First-principles data

* InRuLa3 in R3c, no. 161, Mg on the In site (Mg_{In}), 1 out of 6: MS1 (remark: doubtful: it includes the strain energy of another functional's geometry) energy of substitution 1.22 eV
* CdAs2 (cadmium diarsenide) in I4_122, no. 98, Cl on the As site (Cl_{As}), 1 out of 16: SCAN+rVV10 (remark: doubtful: it includes the strain energy of another functional's geometry) energy of substitution 0.40 eV
* VCr4Te8 in P-3m1, no. 164, Sn on the Cr site (Sn_{Cr}) (8-fold site), 1 out of 8: r²SCAN energy of substitution 0.95 eV
* Zn5CdS2Se4 in P1, no. 1, As on the Se site (As_{Se}) (site 2 of 4), 1 out of 8: WC (remark: doubtful: it includes the strain energy of another functional's geometry) energy of substitution 1.90 eV
* Al5RhCa in P4/mmm, no. 123, Zr on the Ca site (Zr_{Ca}), 1 out of 4: WC (remark: doubtful: it includes the strain energy of another functional's geometry) energy of substitution -1.28 eV
* NiBa3N2O in P4/mmm, no. 123, Cl on the O site (Cl_{O}), 1 out of 4: r²SCAN energy of substitution 1.46 eV
* In2Pd7Sr3 in R-3m, no. 166, Na on the Sr site (Na_{Sr}) (20-fold site), 1 out of 12: MACE-MPA-0 (machine-learned potential) energy of substitution 0.71 eV
* 4Hb-TaSe2 in P63/mmc, Y substituting for Ta (site 2 of 2), 1 in 12: rVV10 energy of substitution -0.98 eV
* Al2CuPt2 in P4/mbm, no. 127, Fe on the Pt site (Fe_{Pt}), 1 out of 12: HSE (remark: doubtful: it includes the strain energy of another functional's geometry) energy of substitution 3.46 eV
* Pd6Ca2Sb3 in P31m, no. 157, In on the Sb site (In_{Sb}), 1 out of 9: PET-OMAD-S (machine-learned potential) energy of substitution 0.64 eV
* rock-salt InP in Fm-3m, Sc substituting for In, 1 in 16: r²SCAN energy of substitution -2.52 eV
* InAuPd2 in P4/mmm, no. 123, Ni on the Au site (Ni_{Au}), 1 out of 8: r²SCAN energy of substitution 0.73 eV
* WP2 in Cmc21, Sr substituting for W, 1 in 12: r²SCAN+SOC (remark: doubtful: it includes the strain energy of another functional's geometry) energy of substitution 3.01 eV
* Zr5Sn3P in P63/mcm, Pb substituting for Sn, 1 in 12: PET-OMat-S (machine-learned potential) energy of substitution 0.79 eV
* TiZnSiO5 in Cc, no. 9, Cd on the Zn site (Cd_{Zn}), 1 out of 4: WC (remark: doubtful: it includes the strain energy of another functional's geometry) energy of substitution 0.56 eV
* Heusler-type trimanganese silicide, Fe on the Si site (Fe_{Si}), 1 out of 8: PET-OMat-S (machine-learned potential) energy of substitution 2.01 eV
* Sn3Pd2RhY3 in P31m, no. 157, Bi on the Sn site (Bi_{Sn}), 1 out of 9: mBEEF (remark: doubtful: it includes the strain energy of another functional's geometry) energy of substitution 0.33 eV
* Cu7Si in Fm-3m, Ga substituting for Si, 1 in 4: PET-OMAD-S (machine-learned potential) energy of substitution 0.05 eV
* ZnIr2V in P4/mmm, no. 123, Cu on the Zn site (Cu_{Zn}), 1 out of 8: GGA-PBEsol energy of substitution 0.72 eV
* CsCl-type PdSc, Au on the Pd site (Au_{Pd}), 1 out of 16: HSE (remark: doubtful: it includes the strain energy of another functional's geometry) energy of substitution 0.43 eV
* antiperovskite InNi3N, Al on the In site (Al_{In}), 1 out of 8: PET-OMat-S (machine-learned potential) energy of substitution -0.74 eV
* Bi3Zr4 in I-43d, no. 220, Sb on the Bi site (Sb_{Bi}), 1 out of 12: DFT-LDA (remark: doubtful: it includes the strain energy of another functional's geometry) energy of substitution -0.82 eV
* SnLa4Sb2 in I-42d, no. 122, Ge on the Sn site (Ge_{Sn}), 1 out of 4: GGA-PBEsol energy of substitution -0.04 eV
* Cu5Rh2 in P-1, no. 2, Pt on the Cu site (Pt_{Cu}) (next to 8 Cu and 4 Rh), 1 out of 20: r²SCAN energy of substitution -0.30 eV
* Al3Cu2 in P-3m1, no. 164, Pb on the Cu site (Pb_{Cu}), 1 out of 12: GGA-PBEsol energy of substitution 3.32 eV
* tetragonal silver indium disulfide, Si on the Ag site (Si_{Ag}), 1 out of 10: MACE-MPA-0 (machine-learned potential) energy of substitution 1.82 eV
* Cd4MgS3Se2 in Cm, no. 8, Bi on the Cd site (Bi_{Cd}) (next to 4 Se), 1 out of 12: GGA-PBEsol (remark: doubtful) energy of substitution 2.15 eV
* Al2InP3 in Cc, no. 9, As on the P site (As_{P}) (site 3 of 3), 1 out of 24: GGA-PBEsol energy of substitution 0.23 eV
* Pb3Sn2HgTe6 in Pm, P substituting for Te (next to 5 Pb and 1 Sn), 1 in 12: r²SCAN+SOC (remark: doubtful: it includes the strain energy of another functional's geometry) energy of substitution 1.22 eV
* Sc3InN4 in I4/mmm, Sn substituting for In, 1 in 4: PET-OMat-S (machine-learned potential) energy of substitution 0.32 eV
* ZrNb2VN4 in Pmm2, W substituting for Nb (site 1 of 2), 1 in 8: OFR2 (remark: doubtful: it includes the strain energy of another functional's geometry) energy of substitution 1.74 eV
* MgSr2TeO6 in C2/m, no. 12, Lu on the Sr site (Lu_{Sr}), 1 out of 6: r²SCAN+D3(BJ)+SOC (remark: doubtful: it includes the strain energy of another functional's geometry) energy of substitution 1.05 eV